DFT results

free-standing (110) slab of tetragonal (P42/nmc) Hf0.5Zr0.5O2 with 6 cation layers, indexed on a 3.6 × 3.6 × 5.2 Å cell, Hf and Zr in alternate planes, at +3% biaxial strain, bare, held to its symmetry / HSE06 on r2SCAN+rVV10 geometries (remark: not checked against measurements; keeps its phase only while its symmetry is held) / surface energy (mean of both faces, relative to the equally strained crystal): 2.01 J/m² / relative energy (unstrained monoclinic P21/c bulk taken as zero): 779.0 meV per cation / vacuum-level difference ΔE_vac between the two sides (absolute value): 0.00 eV
(Li, Ti)-codoped w-GaN with Li on 4.17% and Ti on 8.33% of cation sites, no applied stress, one SQS realization with cell contents Ga42Ti4Li2N48, uniformly poled (one domain) / r²SCAN (remark: not checked against measurements) / elastic stiffness coefficient c11 (Voigt notation): 327 GPa / elastic stiffness coefficient c12 (Voigt notation): 126 GPa / elastic stiffness coefficient c13 (Voigt notation): 99 GPa / elastic stiffness coefficient c33 (Voigt notation): 351 GPa / elastic stiffness coefficient c44 (Voigt notation): 88 GPa
an isolated pair of neutral Mn and Hg atoms, lowest electronic state found, head-on collision, by centre-of-mass energy / scalar-relativistic ωB97M-V (remark: not checked against measurements) / minimum approach distance at an energy of 1000 eV: 0.653 Å / minimum approach distance at an energy of 3000 eV: 0.4726 Å
reaction MoF6(g) + 2 NH3(g) → Mo(s) + N2(g) + 6 HF(g) / RPBE//rev-vdW-DF2 (remark: this method missed its lab check, putting depositions too far uphill) / ΔE_el for the reaction: 2.75 eV / reaction free energy at 200 °C with each gas at 1 bar: -0.16 eV / reaction free energy at 300 °C with each gas at 1 bar: -0.71 eV / reaction free energy at 400 °C with each gas at 1 bar: -1.27 eV